Calculated properties

Crystal, Case, Theory, Remark, Absolute IR intensity A per cell (E-field perpendicular to the surface) [km/mol]
α-cristobalite SiO2(101) slab bearing 4.9 single silanols (≡Si-OH) per square nanometer of surface, "band of the skeletal bend at Al bonded to C and three O (mixed with the rock of CH3 bonded to C; one mode per cell) at the reacting site after the step O-SiMe3* + [AlMe2(OiPr)]2 → O-Al2Me3(OiPr)2* + SiMe4 (earlier: SiMe3(NMe2) binds at O-H and loses NMe2 as HNMe2), 1.6 nm² cell", rev-vdW-DF2, "not checked against measurements; the product may have lower forms; less sure, as it couples to atoms that were held", 0.0